Calculated properties

r2SCAN-D4//ωB97X-D3(BJ) gives gaseous Au(N2) (name: (dinitrogen)gold) (remark: not checked against measurements) a vertical ionisation energy (VIE) of 9.43 eV, an adiabatic ionisation energy to the rearranged cation of 8.22 eV, an electron affinity at the fixed neutral geometry of 2.30 eV, an adiabatic electron affinity (AEA) of 2.28 eV and a vertical detachment energy of the anion of 2.31 eV. CCSD(T)//ωB97X-D3(BJ) gives gaseous SeO2Br (name: bromodioxoselenium) (remark: not checked against measurements) a vertical ionisation energy (VIE) of 11.02 eV, an adiabatic ionisation energy to the rearranged cation of 8.96 eV, an electron affinity at the fixed neutral geometry of 3.98 eV, an adiabatic electron affinity (AEA) of 4.51 eV and a vertical detachment energy of the anion of 4.66 eV. PBE0-D3(BJ)//ωB97X-D3(BJ) gives gaseous NbCl5(AsH3) (name: (arsine)pentachloroniobium) (remark: not checked against measurements) a vertical ionisation energy (VIE) of 10.04 eV, an electron affinity at the fixed neutral geometry of 2.62 eV, an adiabatic electron affinity (AEA) of 2.99 eV and a vertical detachment energy of the anion of 3.24 eV. CCSD(T)//ωB97X-D3(BJ) predicts that gaseous SnH3Br (name: bromotrihydridotin) (remark: not checked against measurements) has a vertical ionisation energy (VIE) of 10.43 eV, an adiabatic ionization potential of 10.06 eV, an adiabatic electron affinity (AEA) of 0.67 eV and a vertical detachment energy of the anion of 2.15 eV.